Computed values

Within r²SCAN+DMFT at 300 K with a fixed double counting, paramagnetic, with an assumed rate for phonons, CuNi2O4 [#227] (double counting: fixed, bands: r2scan, kelvin: 300) is found to have a DMFT resistivity in the paramagnetic state at room temperature of 109 μΩ-cm.